DFT results

Y6Zn5Sn (space group Immm), 119Sn Mössbauer resonance / DFT (r2SCAN) / isomer shift against CaSnO3 or SnO2 (Sn): 1.85 mm/s / quadrupole splitting (Sn): -0.07 mm/s / field gradient Vzz (Sn): 0.85 ×10²¹ V/m² / field gradient's asymmetry (Sn): 0.49
NiSnF4 (space group C2), 119Sn Mössbauer resonance / r2SCAN+rVV10 / isomer shift against CaSnO3 or SnO2 (Sn): 3.61 mm/s / quadrupole splitting (Sn): 1.75 mm/s / field gradient Vzz (Sn): -20.4 ×10²¹ V/m² / field gradient's asymmetry (Sn): 0.49
La2In5Sn (space group Pbam), 119Sn Mössbauer resonance / DFT (r2SCAN) / isomer shift against CaSnO3 or SnO2 (Sn): 2.32 mm/s / quadrupole splitting (Sn): -1.81 mm/s / field gradient Vzz (Sn): 21.8 ×10²¹ V/m² / field gradient's asymmetry (Sn): 0.12
Mn5Sn (space group Cmmm), 119Sn Mössbauer resonance / DFT (r2SCAN) / isomer shift against CaSnO3 or SnO2 (Sn): 1.57 mm/s / quadrupole splitting (Sn): -0.17 mm/s / field gradient Vzz (Sn): 1.95 ×10²¹ V/m² / field gradient's asymmetry (Sn): 0.47